DFT results

With DFT-PBE, we obtain for KScHg2F8 (Cm) a ⟨d⟩ from the Hg site to its 5 NNs of 2.310 angstrom.